Calculated properties

| crystal | space group | case | method | remark | result |
|---|---|---|---|---|---|
| HfO$_{2}$ on In$_{2}$O$_{3}$ (both amorphous) | - | O vacancy with added N (charge +5; 1.6 Å into the amorphous In2O3 from the interface; nearest its centre are N at 0.0 Å, O at 1.2 Å and O at 1.2 Å) in a stack | PBEsol on HSE06 geometries | atoms' shifts narrowly missed their lab check; one small model of the interface; includes a wider rearrangement of the stack; atoms move off their sites | defect-induced initial-state O 1s core-level shift for one atom 3.1 Å from the defect center 0.75 eV; defect-induced initial-state In 3d core-level shift for one atom 3.1 Å from the defect center 0.79 eV; defect-induced initial-state O 1s core-level shift for one atom 3.2 Å from the defect center 1.02 eV; defect-induced initial-state Hf 4f core-level shift for one atom 3.3 Å from the defect center 0.56 eV; initial-state ΔBE(O 1s) due to the defect (single atom, lower ΔBE of 2 site types 3.4 Å from defect center) 0.43 eV; defect-induced ΔE$_{B}$(O 1s) (initial state, one atom 3.4 Å from the defect center, higher of 2 distinct values there) 0.61 eV |
| amorphous oxide of Ga and Zn in the atomic ratio 5:1 | - | Zn atom (bonded to 4 O at 1.97 to 2.07 Å), defect-free, melt-quenched sample 4 | r2SCAN with semicore states | such values missed their lab check; a learned potential made the glass | zinc-67 quadrupolar coupling C_Q -11.8 MHz |
| Be-doped polar orthorhombic HfO$_{2}$ (Pca2₁) with Be on 3.12% of cation sites and charge-compensating vacancies on 1.56% of O sites | - | (001) layer, -2% biaxial strain, one quasi-random Hf$_{31}$BeO$_{63}$ structure, lowest polarization-inversion path found with no constraint on the path, 32 formula units | HSE06 on r2SCAN+rVV10 geometries | - | calculated band gap (at the transition state) 5.09 eV |
| C | Fd$\bar{3}$m | Be–vacancy pair (V$_{\mathrm{C}}$–Be$_{\mathrm{C}}$), charge -2, spin 1, about C3v symmetry, nucleus: C with 3 C at 1.51 to 1.52 Å, with the most spin, mean of 3 alike | HSE06 hybrid DFT | - | isotropic HFCC for ¹³C 131 MHz; ¹³C anisotropic hyperfine parameter b (A∥ = a + 2b) 26.2 MHz; spin density integrated over the atom's Voronoi cell 0.488 electrons; s-projected spin magnetization within the atom's PAW sphere 0.044 electrons; PAW-sphere p spin population of the atom 0.289 electrons |
| Cl_O in a-InGaZnO$_{4}$ (cooling rate 3 K/ps) | - | Ga–O bond distances of 1.89, 1.89 and 1.92 Å at this oxygen site before the defect is introduced | HISS | a learned potential made the glass; not checked against measurements; one site in one model; includes a lasting rearrangement of the glass | Fermi level, counted upwards from the conduction band minimum, at which the ion takes two electrons and parts into a neutral O vacancy and a distant ion (charge +1) 0.49 eV |
| polar orthorhombic (Pca21) ZrO2 with N on 3.12% of the anion sites and compensating vacancies on 1.56% of the O sites | - | (111) film at -2% biaxial strain, Zr32O61N2 cell, uniform polarization reversal through the tetragonal structure | DFT-LDA | the same calculation in r2SCAN+rVV10 missed its lab check; real films switch at far lower fields | intrinsic switching field from the maximum slope of the energy path, forward 9.4 MV/cm; intrinsic coercive field from max. dE/dP along the path, backward switching 8.9 MV/cm |
| the aqueous oxidation of the Si-Si bond of SiH-Si at a corner of a ten-atom cage cut from silicon and capped with H, as on a (111) face (a cluster model of silicon) by H2O2 with NH3 | - | 3 further explicit waters, etchant at 1 mol/L, its parts already together, multistep oxidation | ωB97M-V/SMD//B3LYP-D4 | this method missed its lab check | Gibbs free energy barrier at 25 °C (largest rise from the reactants or any preceding minimum) 74.8 kJ mol⁻¹; log10 of the per-bond transition state theory rate in s⁻¹ at 25 °C with 1 M preformed etchant complex -0.3 |
| amorphous In-Ga-Zn oxide (In:Ga:Zn = 1:2:1) | - | Zn atom (bonded to 4 O; 3.65 Å from the defect) at an O vacancy (charge +2; the missing O was bonded to 2 Ga and 1 Zn; nearest metals Zn at 2.1 Å, Ga at 2.3 Å, Ga at 2.9 Å, Ga at 3.0 Å and Zn at 3.7 Å) | r2SCAN meta-GGA | such values missed their lab check; a learned potential made the glass | zinc-67 quadrupolar coupling C_Q -23.2 MHz; quadrupolar asymmetry parameter η$_{Q}$ 0.70 |